DFT results

Compound & Case & Method & Remark & Log10 of the reaction probability per collision from the gas (300 °C, if the layer doesn't block it) \\
\hline
reaction Ru(cymene)(chd)* → Ru(cymene)* + chd* on Ru(0001) precovered with 3.8 NH per nm² & 1.59 nm² cell, chd: 1,3-cyclohexadiene, cymene: p-cymene & harmonic transition-state theory on r2SCAN+rVV10//rev-vdW-DF2 & the same calculation in rev-vdW-DF2 missed its lab check on clean surfaces' barriers; the path may rise further; any barrier to entering the layer is left out; only an estimate, as no saddle converged; may be too fast, as any rise to the separated fragments isn't counted & -2.9 \\